Computed values

TiZrHfN3 (space group C2), O substituting for N (O_{N}) (site 2 of 3), 1 in 15 by PBEsol → DOS near E_F (about ±0.4 eV) 0.385 states/eV per atom
Sr3BaF8 (space group Pm-3m), neutral interstitial Ba (Ba_{i}), 24-atom cell, from the pure elements by SevenNet-l3i5 (machine-learned potential) → E_f 4.50 eV
NiCoGeSi (space group Pmc21), (010) face, 5.8 Å film by MACE-MPA-0 (machine-learned potential) → surface energy σ 2.04 J/m²
TiGeSi (space group C2/c) by r²SCAN+rVV10 (remark: doubtful: it includes the strain energy of another functional's geometry) → enthalpy of formation -0.46 eV/atom
MoNbC2 (space group P-3m1) by LDA → DOS near E_F (about ±0.4 eV) 0.630 states/eV per atom
HfZrO4 (space group I-4m2) by PBE → enthalpy of formation -3.46 eV/atom
InGaN2 (space group P3m1), neutral interstitial N (N_{i}), 36-atom cell by r2SCAN → net spin magnetization integrated over the cell 1.074 μB, maximum local spin moment 0.299 μB
Mo2NbVO10 (space group P4mm), neutral missing O atom (Va_{O}) (next to 1 V), 28-atom cell by PW91 → net spin magnetization integrated over the cell 3.047 μB, maximum local spin moment 1.573 μB
PtBa2H6 (space group Cmce) by PET-MAD-S 1.6 (machine-learned potential) → enthalpy of formation -0.64 eV/atom
Ru4AsP (space group P4mm), Zn substituting for As (Zn_{As}), 1 in 4 by PBEsol → DOS near E_F (about ±0.4 eV) 0.968 states/eV per atom
BiSbP2O8 (space group Pm) by r²SCAN+D4 → theoretical band-gap energy 4.36 eV
KO3Br (space group R3m), (11-20) face, 12.1 Å film by r2SCAN (remark: doubtful: it includes the strain energy of another functional's geometry) → surface energy σ 0.19 J/m²
TiZnSb2 (space group R3m), atomically thin sheet, 3 layers by PBE+D3(BJ) (remark: doubtful) → work function 4.41 eV
HfTiS4 (space group P2/m) by PBE+D3(BJ) → mean atomic volume 19.8 Å3/atom
GeSiN2O (space group Cm), neutral missing Ge atom (v_{Ge}), 30-atom cell by PBEsol → mean outward NN displacement Δr around the defect -0.081 Å, largest atomic shift in the host crystal 0.456 Å
MgZn4O5 (space group C2/m), (100) surface, 4.3 Å film by LDA (remark: doubtful: it includes the strain energy of another functional's geometry) → surface energy σ 2.63 J/m²
IrCu (space group R-3m), (11-20) surface, 5.3 Å film by PET-OMAD-S (machine-learned potential) → surface energy σ 2.73 J/m²
Ag2SrSi2 (space group I4/mmm) by RPBE+D3 → DOS near E_F (about ±0.4 eV) 0.306 states/eV per atom
SnGeS3Se (space group C2/m), neutral missing S atom (v_{S}) (next to 2 Ge and 1 Sn), 24-atom cell, from the pure elements by LDA → E_f 1.09 eV
perovskite barium metastannate, Sb substituting for Sn (Sb_{Sn}), 1 in 7 by PBEsol (remark: doubtful) → substitutional energy 0.59 eV
AgBiS2 (space group R-3m), (11-20) surface, 8.0 Å film by PBE → IP 4.66 eV
AsSbSTe2, sheet, under +1.5% of biaxial strain in its plane by PBE (remark: doubtful) → IP 5.83 eV
Li2ClF (space group P4/mmm), (110) face, 11.9 Å film by PBEsol (remark: doubtful: it includes the strain energy of another functional's geometry) → surface energy σ -0.05 J/m²
Zr2HfS5Se (space group P3m1), Bi substituting for Se (Bi_{Se}), 1 in 4 by PBE+D3(BJ) → theoretical electronic gap between occupied and empty levels 0.000 eV